Computed values

Boltzmann equation in PET-MAD, on a structure that the potential relaxed and DFT didn't run on Cu1 La2 S4 Tl1 (Cmcm), temperature: 300 finished: off-diagonal share of the lattice thermal conductivity at 300 K in an MLIP-based BTE calculation = 22 %, four-phonon scattering fraction for heat-carrying phonons at 300 K (BTE, MLIP) = 22 %, phonon mean free path at 50% cumulative lattice thermal conductivity at 300 K (BTE, machine-learning potential) = 3.7 nm